Simulation summary

Y5Si2B8 [P4/mbm], temperature: 1800, phases: crystal; r²SCAN; volume of the crystal at 1800 K, by ab initio dynamics: 14.97 Å³ per atom